Computed values

gaseous SbH2Br (name: bromodihydridoantimony) was studied in ωB97M-V//ωB97X-D3(BJ), where its Br 4p share of the orbital emptied by vertical ionization equals 41 %, its Sb 5p share of the orbital emptied by vertical ionization equals 36 %, its Sb 5s share of the orbital emptied by vertical ionization equals 12 %, its H 1s share of the orbital emptied by vertical ionization equals 11 % and its root-mean-square radius of the orbital emptied by vertical ionization equals 2.0 Å. The band of the symmetric C-H stretch of CH3 bonded to C (one mode per cell) at the reacting site after the step EtSH → SEt* + H* (EtSH dissociates at a bond to H) on bare Mo(110) (1.1 nm² cell) was studied in DFT (PBEsol) (remark: the product may have lower forms), where its mean length of the stretching bonds equals 1.103 Å. Within r²SCAN+rVV10, a C atom (bonded to 3 H and C) of intact adsorbed HNEtMe on bare Si(100) slab with p(2×2) dimer buckling (coverage 0.85 per nm²) is found to have a bond length C-H of 1.09 Å, a bond length C-C of 1.51 Å and a height above the adsorbate-free surface's top heavy atom of 2.7 Å. Within hybrid DFT (HSE06), H interstitial close to the Si(001)/Si3N4 interface (0.5 Å into the Si from interface 1, bonded to 1 N at charge +1, bonded to 2 Si at charge -1) (remark: one site in one model; the H stays a proton, with its electrons on the stack's own atoms; this method missed its lab check) is found to have an effective correlation energy U (charge 0) of -0.92 eV.